Pt2Ni8Ga (space group C2/m), (100) surface, 12.3 Å film | DFT-r2SCAN | calculated band gap: 0.00 eV
CuY₂As₂, (11-20) film, about 8 Å thick (on the ordered crystal's own axes), with Li for the outermost Cu | DFT-PBEsol | calculated band gap: 0.00 eV
RhAl8 (space group I4/mmm), (101) surface, 10.7 Å film | DFT-HSE06 | calculated band gap: 0.00 eV
monoclinic Zr₃HfSb₂P₂ (space group Cm, monoclinic) | DFT-HSE06 | calculated band gap: 0.00 eV